Simulation summary

Calculations on the loss of one H atom from adsorbed CH<sub>3</sub>OH to the Rh(111) surface, leaving CH<sub>3</sub>O* and H*, at a PF<sub>3</sub> precoverage of 3.0 per nm² (A = 1.01 nm²) with RPBE//rev-vdW-DF2 yield a forward activation barrier from the adsorbed reactant of 0.97 eV, an E<sub>a</sub> of the reverse step, with the products adsorbed apart as the reference of 0.86 eV and a coverage-induced shift of the transition-state energy from its clean-surface value, both relative to the gas phase of 0.04 eV.
With rev-vdW-DF2, we obtain for surface decomposition of Al(CH<sub>3</sub>)F<sub>2</sub>* to Al(CH<sub>3</sub>)F* + F* on the Al termination of Ni<sub>2</sub>Al<sub>3</sub>(10-11) (remark: this method missed its lab check) a forward activation barrier from the adsorbed reactant of 0.52 eV and an E<sub>TS</sub> − E(gas-phase reactant) of -1.80 eV.
Calculations on the reaction Ru(CH2CHCHCH2)(PhEt)* → Ru(cyclo[C(CHCH3)CHCHCHCHCH])(CH2CHCHCH2)* + H* on Ru(10-11) (PhEt: ethylbenzene) with r2SCAN+rVV10//rev-vdW-DF2 (remark: the same calculation in rev-vdW-DF2 missed its lab check; an adsorbate's ring lies on the surface, and has nearly left its metal) yield a forward activation barrier from the adsorbed reactant of 0.61 eV.
With rev-vdW-DF2, we obtain for the reaction Ir(C2H4)2(acac)* → Ir(CH3C(O)CC(CH3)O)(C2H4)2* + H* on Ir(211) precovered with 5.5 H per nm² (1.82 nm² cell, acac: acetylacetonate) (remark: this method missed its lab check on clean surfaces' barriers) a forward activation barrier from the adsorbed reactant of 1.06 eV, an E<sub>TS</sub> − E(gas-phase reactant) of -0.94 eV and a coverage-induced shift of the transition-state energy from its clean-surface value, both relative to the gas phase of 1.42 eV.
With r2SCAN+rVV10//rev-vdW-DF2, we obtain for the elementary step RuH<sub>2</sub>(PF<sub>3</sub>)<sub>4</sub>* ⟶ RuH<sub>2</sub>(PF<sub>3</sub>)<sub>3</sub>* + PF<sub>3</sub>* on RuAl(100) (Al termination) precovered with 4.3 C<sub>2</sub>H<sub>5</sub>/nm² (A = 1.61 nm²) (remark: the same calculation in rev-vdW-DF2 missed its lab check on clean surfaces' barriers; an adsorbed state may be short-lived; only a state on top of the layer, and a chemisorbed one may have been missed; the barrier may be too high, as the path starts above the reactants' lowest state) a forward activation barrier from the adsorbed reactant of 1.49 eV.
Calculations on HCHO* → CH<sub>2</sub>* + O* on ethylbenzene-precovered Mo(110) (1.7 molecules/nm²) (1.75 nm² cell, PhEt: ethylbenzene) with rev-vdW-DF2 (remark: this method missed its lab check on clean surfaces' barriers; the search may have missed a lower arrangement of the layer) yield a forward activation barrier from the adsorbed reactant of 0.44 eV and an E<sub>a</sub> of the reverse step, with the products adsorbed apart as the reference of 2.05 eV.
With rev-vdW-DF2, we obtain for the cleavage of CHCHCCHCH* into CHCHCCHC* and H* on Al/Cu-terminated η2-CuAl(001) (setting with b shortest and a longest) (remark: this method missed its lab check) a forward activation barrier from the adsorbed reactant of 1.91 eV.
With RPBE//rev-vdW-DF2, we obtain for the dissociation step *CH<sub>3</sub>C → *CH<sub>3</sub> + *C on the Al-terminated (100) facet of NiAl a forward activation barrier from the adsorbed reactant of 1.63 eV.
With RPBE//rev-vdW-DF2, we obtain for H transfer from adsorbed COH to the Si/Ti-terminated C54-TiSi<sub>2</sub>(131) surface (unit cell with a < b < c) to give CO* and H* a forward activation barrier from the adsorbed reactant of 0.69 eV.
With optB88-vdW//rev-vdW-DF2, we obtain for SiH<sub>3</sub>Cl* → SiH<sub>2</sub>Cl* + H* on NiSi(111), Ni/Si termination, 1.9 OCH(CH3)CH2NMe2 per nm² precoverage (1.54 nm² cell, dmap: 1-dimethylamino-2-propoxide) (remark: the same calculation in rev-vdW-DF2 missed its lab check on clean surfaces' barriers; the layer has a lower arrangement that the search missed) a forward activation barrier from the adsorbed reactant of 0.15 eV and an E<sub>TS</sub> − E(gas-phase reactant) of -0.55 eV.
Calculations on the reaction AlH2(Cp)* → AlH2* + (Cp)* on Al-terminated D023-ZrAl3(110) with optB88-vdW//rev-vdW-DF2 (remark: the same calculation in rev-vdW-DF2 missed its lab check) yield a forward activation barrier from the adsorbed reactant of 0.58 eV and an E<sub>TS</sub> − E(gas-phase reactant) of -1.82 eV.
With r2SCAN+rVV10//rev-vdW-DF2, we obtain for the reaction Co(Me-amd)2* → Co(CH3NC(CH2)NCH3)(Me-amd)* + H* on Si-terminated CoSi2(111) precovered with 2.7 N(CH3)2 per nm² (1.49 nm² cell, Me-amd: N,N'-dimethylacetamidinate) (remark: the same calculation in rev-vdW-DF2 missed its lab check on clean surfaces' barriers; an adsorbed state may be short-lived; may be bound too weakly, as this method favours another spin) a forward activation barrier from the adsorbed reactant of 0.68 eV.
With rev-vdW-DF2, we obtain for Cu(hfac)(cod)* → Cu(cyclo[CCH<sub>2</sub>CH<sub>2</sub>CHCHCH<sub>2</sub>CH<sub>2</sub>CH])(hfac)* + H* on θ-CuAl<sub>2</sub>(001), Al-terminated, + 3.8 C<sub>2</sub>H<sub>5</sub>/nm² (1.83 nm² cell, cod: 1,5-cyclooctadiene, hfac: hexafluoroacetylacetonate) (remark: this method missed its lab check on clean surfaces' barriers; the layer rearranges into a higher form than its reference, and a lower one may exist; an adsorbed state may be short-lived; it may split as it lands; the barrier may be too high, as the path starts above the reactants' lowest state; the surface itself rearranges) a forward activation barrier from the adsorbed reactant of 1.32 eV.
Calculations on the reaction Si3H8* → SiH3SiH2* + SiH3* on Si-terminated PtSi(011) (axes b < a < c) precovered with 3.8 CH3 per nm² (1.58 nm² cell) with optB88-vdW//rev-vdW-DF2 (remark: the same calculation in rev-vdW-DF2 missed its lab check on clean surfaces' barriers) yield a forward activation barrier from the adsorbed reactant of 0.69 eV, an E<sub>a</sub> of the reverse step, with the products adsorbed apart as the reference of 2.10 eV, an E<sub>TS</sub> − E(gas-phase reactant) of 0.01 eV and a coverage-induced shift of the transition-state energy from its clean-surface value, both relative to the gas phase of -0.08 eV.